First-principles data

clean TiN(100), MoOCl4 adsorbed on a full inhibitor layer of butanal (bound by butanal → C4H7O* + ½ H2; 5.6 per nm²), less one molecule per cell,, 1.78 nm² cell, gas at 10 Pa | transition-state theory on rev-vdW-DF2//r2SCAN+rVV10 (remark: not checked against measurements; its electronic state is in doubt; the adsorbed precursor is ionized, so this holds only at about one per cell; with estimated vibrations) | lg θeq for molecular adsorption at 400 °C, with no reactions considered -3.7
amorphous SiO2 with 4.1 OH per nm², MoO2Cl2 adsorbed on a full inhibitor layer of pyridine (bound by pyridine → pyridine*; 2.1 per nm²), 1.45 nm² cell, gas at 10 Pa | transition-state theory on rev-vdW-DF2//r2SCAN+rVV10 (remark: not checked against measurements; one patch of a glass that a learned potential made; the slab has a lower form; with estimated vibrations) | lg θeq for molecular adsorption at 400 °C, with no reactions considered -7.0
a-Al2O3 with a surface OH coverage of 7.2 per nm², H2 adsorbed on a full inhibitor layer of methanethiol (bound by MeSH + OH* → CH3S* + H2O; 4.5 per nm²), 1.11 nm² cell, gas at 10 Pa | transition-state theory on ωB97M-V//r2SCAN+rVV10 (remark: r2SCAN+rVV10 missed its lab check on layers' densities and losses; one patch of a glass that a learned potential made; the slab has a lower form) | lg θeq for molecular adsorption at 250 °C, with no reactions considered -7.4
clean W(110), HfCl4 adsorbed on a full inhibitor layer of butanoic acid (bound by nPrCOOH → C4H7O* + O* + ½ H2; 4.0 per nm²), 1.48 nm² cell, gas at 10 Pa | transition-state theory on r2SCAN+rVV10 (remark: not checked against measurements; with estimated vibrations) | lg θeq for molecular adsorption at 250 °C, with no reactions considered -1.6
a-Si3N4 with 4.3 NH2/nm² and 4.3 NH/nm², TiBr4 adsorbed, 1.16 nm² cell, gas at 10 Pa | transition-state theory on r2SCAN+rVV10 (remark: not checked against measurements; includes a surface proton's move; one patch of a glass that a learned potential made; the slab has a lower form) | lg θeq for molecular adsorption at 250 °C, with no reactions considered 0.0
a-HfO2 with a surface OH coverage of 6.7 per nm², aniline adsorbed, 1.19 nm² cell, gas at 10 Pa | transition-state theory on rev-vdW-DF2//r2SCAN+rVV10 (remark: not checked against measurements; one patch of a glass that a learned potential made) | lg θeq for molecular adsorption at 250 °C, with no reactions considered -3.7
bare Ru(0001), HfCl4 adsorbed on a full inhibitor layer of N,N-dimethylaniline (bound by PhNMe2 → C8H10N* + ½ H2; 1.9 per nm²), less one molecule per cell,, 1.57 nm² cell, gas at 10 Pa | transition-state theory on r2SCAN+rVV10 (remark: not checked against measurements; with estimated vibrations) | lg θeq for molecular adsorption at 250 °C, with no reactions considered 0.0
clean Mo(110), 1-octanethiol adsorbed, 1.54 nm² cell, gas at 10 Pa | transition-state theory on optB88-vdW//r2SCAN+rVV10 (remark: not checked against measurements) | lg θeq for molecular adsorption at 250 °C, with no reactions considered 0.0
clean Cu(111), bis(ethylcyclopentadienyl)ruthenium adsorbed on a full inhibitor layer of hexafluoroacetylacetone (enol) (bound by Hhfac → C5HO2F6* + ½ H2; 2.7 per nm²), less one molecule per cell,, 1.48 nm² cell, gas at 10 Pa | transition-state theory on r2SCAN+rVV10 (remark: not checked against measurements; the inhibitors move aside, over an unknown barrier; with estimated vibrations) | lg θeq for molecular adsorption at 250 °C, with no reactions considered -1.4